First-principles data

| crystal | case | functional | remark | ΔE_seg (reference: solute at its most stable site in bulk Rh, negative = favourable) [eV] |
|---|---|---|---|---|
| asymmetric coincidence boundary in fcc Rh (Σ27, 35.4°, (1 -4 1)∥(-11 -4 5)) with an C interstitial | number 16 of 129 candidate sites, most stable first, ranked by a machine-learned force field, solute areal density 1.09 nm⁻² | PBEsol | not checked against measurements | -0.64 |